DFT results

crystal, symmetry, system, theory, remark, result
(100)-oriented PdNiGe surface, P4/nmm, 3.6 Å thick, PBE, -, E_surf 1.40 J/m2
InGaO3, R32, -, SevenNet-0 (machine-learned potential), -, maximum zone-centre phonon frequency ω_max of the modelled cell 600.3 cm⁻¹
ScInN2, P2/m, "Sc_In^0 defect (site 2 of 2), 24-atom host supercell", HSE03, -, calculated widest gap in the density of states around EF 2.204 eV; calculated HOMO-LUMO gap 2.204 eV
(001)-oriented pyrite ferrous disulfide surface, Pa-3, 10.7 Å thick, PBEsol, doubtful, calculated energy gap 0.61 eV
(11-20)-oriented MgZn3O4 surface, P3m1, 4.9 Å thick, PBEsol, -, E_surf 1.18 J/m2
Hf3SSe5, R3, "two-dimensional structure, 2L", LDA, -, ionization energy 5.85 eV
(110)-oriented rock salt titanium(III) nitride surface, Fm-3m, 4.5 Å thick, PBE, -, D(E) averaged from about 0.2 eV below to about 0.2 eV above EF 0.557 states/eV per atom
RuIr, Pmmn, -, MACE-MPA-0 (machine-learned potential), -, enthalpy of formation -0.04 eV per atom